Calculated properties

DFT-r2SCAN gives Sc4CSe2 (space group Cmmm) a stiffness matrix element C44 of 46.9 GPa, a stiffness matrix element C55 of 71.4 GPa and a stiffness matrix element C66 of 46.7 GPa.

DFT-r2SCAN gives CuPdY2 (space group P4/mmm) a CIE L* of 72, a CIE 1976 a* coordinate of 4, a CIE b* of 13 and a CIELAB chroma C* of 14.

DFT-r2SCAN predicts that SnRh2LaP (space group P4/nmm) has a stiffness matrix element C11 of 192 GPa, a stiffness matrix element C12 of 97.4 GPa, a stiffness matrix element C13 of 130 GPa, a stiffness matrix element C33 of 185 GPa, a stiffness matrix element C44 of 67.7 GPa and a stiffness matrix element C66 of 66.5 GPa.

DFT-r2SCAN gives SnPd2Si (space group P21/m) a R(450 nm) of 51 %, a R(550 nm) of 56 %, a R(633 nm) of 57 % and a R(650 nm) of 57 %.